Q: What does r2SCAN ΔSCF on r2SCAN+rVV10 geometries give for a surface O atom (bonded to Al, and to Mo of the adsorbate; 0.7 Å above the adsorbate-free surface's top heavy atom) beside intact adsorbed MoF6 on bare α-Al2O3(0001) (coverage 0.73 per nm²) (remark: its lab check passed, but had no case like this; partly dissociated, with a bond stretched by over 18%; at best metastable, as a reacted form is lower; a bond of the surface opens)?
A: The initial-state part of the O 1s shift (relative to the substrate's own line) is 2.59 eV.

Task: estimate the RPBE result for the Σ29 [001](520) STGB in FCC Ir (remark: not checked against measurements).
Answer: work of separation 3.84 J/m²